Compound, Theory, Γ-point TO mode frequency [cm⁻¹], observed
beta-magnesium silicide, revPBE+D3, 308, zone-centre TO phonon 278 cm⁻¹ (infrared absorption maximum)